Computed values

When Sn4Pb6Se3STe6 in C2 is calculated with LDA, the ΔH_mix relative to Pb3Sn2Se2Te3 (Imm2) and Pb3Sn2S2Te3 (Imm2) is 0.382 meV atom⁻¹.